crystal & system & functional & remark & result \\
\hline
amorphous In-Ga-Zn oxide (In:Ga:Zn = 1:1:2) & O atom (bonded to 2 In and 2 Zn; 2.81 Å from the defect) at an O vacancy with one H 2.4 Å away (charge -1; as H on metal; the missing O was bonded to 1 In, 1 Ga and 2 Zn; the metals nearest to the vacant site are Zn at 1.5 Å, Zn at 1.6 Å, In at 2.0 Å, Ga at 3.0 Å and Ga at 3.6 Å) & DFT (r2SCAN) & such values missed their lab check; a learned potential made the glass; it may ionize in a larger cell; metals trap two of the electrons, and in HSE06 such forms are almost never as stable as charge +1; includes a lasting rearrangement of the glass & electric quadrupole coupling constant C_Q of the O-17 nucleus 2.45 MHz; EFG asymmetry parameter η 0.42 \\
non-crystalline In-Ga oxide of metal composition In:Ga = 1:5 & O atom (bonded to 3 Ga; 3.44 Å from the defect) at an O vacancy (charge +2; the missing O was bonded to 2 In and 2 Ga; nearest metals Ga at 1.7 Å, Ga at 2.2 Å, In at 2.5 Å, In at 2.9 Å and Ga at 3.1 Å) & LAK on r2SCAN geometries & such values missed their lab check; a learned potential made the glass; includes a lasting rearrangement of the glass & electric quadrupole coupling constant C_Q of the O-17 nucleus 5.68 MHz \\
amorphous phase of In-Ga-Zn-O with 3:2:1 cation stoichiometry & O atom (bonded to 2 In and 1 Ga; 3.38 Å from the defect) at interstitial H (charge -1; as H on metal; nearest metals In at 1.8 Å, In at 2.2 Å, Ga at 3.0 Å, Zn at 3.6 Å and In at 3.7 Å) & DFT (r2SCAN) & such values missed their lab check; a learned potential made the glass; usually not the lowest form at this charge; includes a lasting rearrangement of the glass & electric quadrupole coupling constant C_Q of the O-17 nucleus 5.23 MHz; EFG asymmetry parameter η 0.88 \\
amorphous-phase In₂O₃ & O atom (bonded to 4 In at 2.13 to 2.28 Å) (the lower in coupling of 2 such), defect-free, quenched sample 7 & DFT (r2SCAN) & such values missed their lab check; a learned potential made the glass & electric quadrupole coupling constant C_Q of the O-17 nucleus -2.29 MHz; EFG asymmetry parameter η 0.39 \\
non-crystalline Ga-Zn oxide of metal composition Ga:Zn = 1:5 & O atom (bonded to 1 Ga and 3 Zn; to 3 Zn without the defect; 3.78 Å from the defect) at interstitial H (charge -1; as a hydroxyl; nearest metals Zn at 2.4 Å, Zn at 2.5 Å, Zn at 2.6 Å, Zn at 2.6 Å and Zn at 2.8 Å) & HSE06 on r2SCAN geometries & such values missed their lab check; a learned potential made the glass; it may ionize in a larger cell; metals trap two of the electrons, and in HSE06 such forms are almost never as stable as charge +1; includes a lasting rearrangement of the glass & electric quadrupole coupling constant C_Q of the O-17 nucleus -2.67 MHz \\
non-crystalline Ga-Zn oxide of metal composition Ga:Zn = 1:2 & O atom (bonded to 2 Ga and 1 Zn; 3.74 Å from the defect) at interstitial H (charge -1; as a hydroxyl; nearest metals Zn at 2.5 Å, Ga at 2.5 Å, Zn at 2.6 Å, Ga at 2.7 Å and Zn at 2.8 Å) & HSE06 on r2SCAN geometries & such values missed their lab check; a learned potential made the glass; it may ionize in a larger cell; metals trap two of the electrons, and in HSE06 such forms are almost never as stable as charge +1 & electric quadrupole coupling constant C_Q of the O-17 nucleus 5.95 MHz \\
amorphous In-Ga oxide (In:Ga = 3:1) & O atom (of a hydroxyl; neighbours Ga at 2.05 Å (which has 6 O), In at 2.15 Å (6 O); H at 0.973 Å; 0.97 Å from the defect) at interstitial H (charge +1; as a hydroxyl; nearest metals Ga at 2.2 Å, In at 2.6 Å, In at 3.0 Å, Ga at 3.1 Å and In at 3.2 Å) & DFT (r2SCAN) & such values missed their lab check; a learned potential made the glass; the sign means little, as η is near 1 & electric quadrupole coupling constant C_Q of the O-17 nucleus 5.95 MHz; EFG asymmetry parameter η 0.94 \\
amorphous phase of In-Ga-Zn-O with 2:1:3 cation stoichiometry & O atom (neighbours Ga at 1.85 Å (which has 4 O), In at 2.03 Å (4 O), In at 2.18 Å (5 O); 2.21 Å from the defect) at an O vacancy (charge +2; the missing O was bonded to 3 In and 1 Ga; nearest metals In at 2.2 Å, In at 2.3 Å, In at 2.5 Å, Ga at 2.6 Å and Ga at 3.1 Å) & LAK on r2SCAN geometries & such values missed their lab check; a learned potential made the glass & electric quadrupole coupling constant C_Q of the O-17 nucleus 5.82 MHz; EFG asymmetry parameter η 0.38 \\
non-crystalline In-Ga oxide of metal composition In:Ga = 1:2 & O atom (bonded to 1 In and 2 Ga; 3.23 Å from the defect) at interstitial H (charge -1; as H on metal; nearest metals Ga at 1.7 Å, In at 1.9 Å, In at 2.4 Å, Ga at 2.9 Å and Ga at 3.4 Å) & LAK on r2SCAN geometries & such values missed their lab check; a learned potential made the glass; usually not the lowest form at this charge & electric quadrupole coupling constant C_Q of the O-17 nucleus 4.96 MHz \\
amorphous In-Ga-Zn oxide (In:Ga:Zn = 1:3:2) & O atom (bonded to 1 Ga and 3 Zn; 3.22 Å from the defect) at interstitial H (charge -1; as a hydroxyl; nearest metals Ga at 2.5 Å, Zn at 2.5 Å, Zn at 2.6 Å, Ga at 2.7 Å and In at 2.9 Å) & HSE06 on r2SCAN geometries & such values missed their lab check; a learned potential made the glass; metals trap two of the electrons, and in HSE06 such forms are almost never as stable as charge +1; includes a lasting rearrangement of the glass & electric quadrupole coupling constant C_Q of the O-17 nucleus -2.83 MHz \\
amorphous phase of In-Ga-Zn-O with 2:3:1 cation stoichiometry & O atom (bonded to 2 In, 1 Ga and 1 Zn; 3.59 Å from the defect) (the higher in coupling of 2 such) at an O vacancy holding two H (charge +2; as one H on metal and a hydroxyl; the missing O was bonded to 1 In and 2 Ga; nearest metals Ga at 1.9 Å, In at 2.1 Å, Ga at 2.5 Å, In at 3.1 Å and Ga at 3.5 Å) & HSE06 on r2SCAN geometries & such values missed their lab check; a learned potential made the glass; the sign means little, as η is near 1 & electric quadrupole coupling constant C_Q of the O-17 nucleus -2.81 MHz \\
amorphous In-Ga-Zn oxide (In:Ga:Zn = 3:1:2) & O atom (bonded to 3 In and 1 Zn; 3.00 Å from the defect) at interstitial H (charge +1; as a hydroxyl; nearest metals In at 2.5 Å, Ga at 2.5 Å, In at 2.6 Å, In at 2.7 Å and Zn at 2.8 Å) & DFT (r2SCAN) & such values missed their lab check; a learned potential made the glass & electric quadrupole coupling constant C_Q of the O-17 nucleus -2.43 MHz; EFG asymmetry parameter η 0.07 \\
amorphous phase of In-Ga-Zn-O with 1:2:1 cation stoichiometry & O atom (bonded to 2 Ga and 1 Zn; to 3 Ga and 1 Zn without the defect; 1.68 Å from the defect) at an O vacancy with two H 2.2 and 4.7 Å away (charge +2; as one H on metal and a hydroxyl; the missing O was bonded to 2 In, 1 Ga and 1 Zn; the metals nearest to the vacant site are Zn at 2.0 Å, Ga at 2.1 Å, In at 2.5 Å, In at 2.9 Å and Ga at 3.2 Å) & HSE06 on r2SCAN geometries & such values missed their lab check; a learned potential made the glass & electric quadrupole coupling constant C_Q of the O-17 nucleus 6.03 MHz \\
amorphous phase of In-Ga-Zn-O with 1:3:6 cation stoichiometry & O atom (bonded to 1 In, 1 Ga and 1 Zn; 3.21 Å from the defect) at an O vacancy holding one H (charge +1; as H on metal; the missing O was bonded to 1 Ga and 2 Zn; nearest metals Zn at 1.8 Å, Ga at 1.8 Å, Ga at 2.8 Å, Zn at 2.9 Å and Zn at 3.4 Å) & HSE06 on r2SCAN geometries & such values missed their lab check; a learned potential made the glass & electric quadrupole coupling constant C_Q of the O-17 nucleus 5.14 MHz \\
amorphous phase of In-Ga-Zn-O with 3:1:1 cation stoichiometry & O atom (bonded to 4 In; 2.64 Å from the defect) at interstitial H (charge -1; as H on metal; nearest metals In at 1.7 Å, Ga at 2.4 Å, Ga at 2.9 Å, In at 2.9 Å and In at 3.2 Å) & LAK on r2SCAN geometries & such values missed their lab check; a learned potential made the glass; usually not the lowest form at this charge & electric quadrupole coupling constant C_Q of the O-17 nucleus -2.71 MHz \\
non-crystalline In-Zn oxide of metal composition In:Zn = 2:1 & O atom (bonded to 2 In and 2 Zn; 2.74 Å from the defect) at an O vacancy with one H 4.4 Å away (charge -1; as H on metal; the missing O was bonded to 2 In and 2 Zn; the metals nearest to the vacant site are In at 1.8 Å, In at 2.0 Å, Zn at 2.2 Å, Zn at 3.2 Å and In at 3.5 Å) & HSE06 on r2SCAN geometries & such values missed their lab check; a learned potential made the glass; the structure isn't a minimum in HSE06; it may ionize in a larger cell; metals trap two of the electrons, and in HSE06 such forms are almost never as stable as charge +1 & electric quadrupole coupling constant C_Q of the O-17 nucleus -1.74 MHz \\